Calculated properties

compound & symmetry & case & functional & average electron effective mass [mₑ] & measured \\
\hline
Ga7AlS8 & P3m1 & -1% biaxial strain in the (0001) plane & HSE06+D3 & 0.73 & - \\
orthorhombic Be$_2$C$_3$ & Pnnm & - & DFT-LDA & 0.35 & - \\
MgCl2 & - & sheet, +1% biaxial strain in its plane & r2SCAN meta-GGA & 0.40 & - \\
orthorhombic LaCuO$_3$ & Ama2 & - & optB88-vdW & 2.70 & - \\
cubic Ag$_3$TlZrS$_4$ & P$\bar{4}$3m & biaxial ε$_∥$ = -1%, (001) plane & HSE06 hybrid DFT & 0.64 & - \\
C8H8Cl4 & P21/c & - & r2SCAN+rVV10+SOC & 2.39 & - \\
NaLiZnO2 & P3m1 & - & r2SCAN meta-GGA & 0.32 & - \\
GaBr2I & C2/m & at 2 GPa & optB88-vdW & 0.50 & - \\
K2BaIrO4 & I-4m2 & - & optB88-vdW & 2.52 & - \\
monoclinic silicon & C2/m & - & rSCAN & 0.29 & Si (phase not stated): electron mass = 0.19 m_e (smallest effective mass) \\
stannite-type CuMn$_2$InSe$_4$ & I$\bar{4}$2m & +1% [110] uniaxial strain, lateral dimensions fixed & r2SCAN meta-GGA & 0.22 & - \\
Mg2HgZnSe3S & Cm & at 4.5 GPa & r2SCAN meta-GGA & 0.18 & - \\